Formula; Space group; Case; Functional; Remark; E_surf [J m⁻²]
tetragonal Nb3Pd2(101) slab; I4/mmm, #139; t_film = 11.0 Å; MS-B86bl; doubtful: it includes the strain energy of another functional's geometry; 2.40
tetragonal Sc2Zn(100) slab; I4/mmm, #139; t_film = 8.1 Å; DFT (r2SCAN); -; 1.45
rhombohedral Co3Pt3Ni(11-20) slab; R3m, #160; t_film = 5.3 Å; MACE-MPA-0 (machine-learned potential); -; 2.06
tetragonal Ca4Pd2N(100) slab; I4/mmm, #139; t_film = 4.7 Å; rev-vdW-DF2; doubtful: it includes the strain energy of another functional's geometry; 0.72
cubic Cs2RbGaF6(110) slab; Fm-3m, #225; t_film = 6.5 Å; hybrid DFT (HSE06); -; 0.28
monoclinic CsK4H5(100) slab; C2/m, #12; t_film = 11.7 Å; HSEsol; doubtful: it includes the strain energy of another functional's geometry; 0.31
orthorhombic BaPdCl4(010) slab; Pbcn, #60; t_film = 12.4 Å; DFT (r2SCAN); -; 0.25
monoclinic V5Pd(100) slab; C2/m, #12; t_film = 13.3 Å; DFT (r2SCAN); -; 3.12
monoclinic Ga2NP(010) slab; Cm, #8; t_film = 7.0 Å; DFT (LDA); doubtful: it includes the strain energy of another functional's geometry; 0.95
CrB-type yttrium monosilicide(001) slab; -; t_film = 11.4 Å; r2SCAN+D3(BJ)-ATM; -; 1.37
PtNi2; C2/m; (100) surface, 15.4 Å film; DFT (PBEsol); -; 2.56
trigonal RuRhCoAl3(11-20) slab; P3m1, #156; t_film = 8.3 Å; DFT (r2SCAN); -; 2.47